Computed values

With DFT (r2SCAN), we obtain for Nb2IrRh (space group P4/mmm) a density of states N(E) averaged over approximately E<sub>F</sub> ± 0.4 eV of 0.788 states/eV per atom.
Calculations on AlPtMnTi (space group F-43m) with DFT (PBEsol) yield a cell volume per atom of 13.4 Å3/atom.
Calculations on the neutral O vacancy (site 1 of 2) in TaLi<sub>2</sub>O<sub>3</sub> (space group C2/m) (36-atom cell) with DFT (r2SCAN) yield an average outward relaxation of the first-neighbor shell around the defect of 0.040 Å and a displacement d<sub>max</sub> of the most displaced host atom of 0.107 Å.
With PET-MAD-S 1.6 (machine-learned potential), we obtain for Pb<sub>3</sub>SnPd<sub>8</sub> (space group Pm) a cell volume per atom of 17.8 Å3/atom.
Calculations on a (010) surface slab of lithium metaplumbate (about 14 Å thick) with hybrid DFT (HSE06) yield a conduction band minimum below the vacuum level of 3.85 eV.
Calculations on GaAlCuTi<sub>6</sub> (space group P-6) with DFT (r2SCAN) yield a B<sub>0</sub> of 130 GPa.
With hybrid DFT (HSE06), we obtain for a H atom occupying an O lattice site in magnesium metasilicate ilmenite (1 in 42) a substitutional energy of 7.55 eV.
With WC, we obtain for the neutral Cu vacancy in ZrTiCuS<sub>4</sub> (space group Imma) (28-atom cell, from the pure elements) (remark: doubtful: it includes the strain energy of another functional's geometry) a defect formation energy of 0.13 eV.
With DFT (r2SCAN), we obtain for Li substituting for In in delafossite CuInO2 (space group R-3m) (1 in 7) a computed largest spacing between adjacent energy levels near the Fermi level of 1.488 eV and a computed HOMO-LUMO gap of 0.000 eV.
With DFT (PBEsol), we obtain for a Zn atom occupying a Cd lattice site (site 4 of 7) in Cd<sub>7</sub>S<sub>6</sub>Se (space group P1) (1 in 14) a substitutional energy of -0.25 eV.
With r²SCAN+rVV10, we obtain for wolframite-type magnesium molybdate (110) (3.6 Å film) an ionization potential (IP) of 7.25 eV.
With DFT (PBEsol), we obtain for WNb<sub>3</sub>CN<sub>3</sub> (11-20) (space group P3m1) (5.9 Å film) a density of states N(E) averaged over approximately E<sub>F</sub> ± 0.2 eV of 0.633 states/eV per atom.